Simulation summary

Crystal  Method  Ta-C distance in the transition state (breaking bond) [Å]  Magnitude of the transition state's imaginary frequency (rigid slab) [cm-1]  Net Bader charge on the adsorbate in the transition state [e]  Zero-point correction to the forward barrier [eV]
Ta(cyclo[CCHCHCHCH])* → Ta* + cyclo[CCHCHCHCH]* on Si-terminated TaSi2(10-12)  rev-vdW-DF2  3.27  80  -0.31  -0.06